HgPb2STe2 (Imm2, No. 44) | MACE-MPA-0 (machine-learned potential) | lowest optical phonon at the zone centre (negative if imaginary): -46.86 cm⁻¹
ε-InSe (P-6m2), +2.4% uniaxial strain along [0001], other dimensions held | PET-OMAD-S+D3(BJ) (machine-learned potential) | lowest optical phonon at the zone centre (negative if imaginary): 20.47 cm⁻¹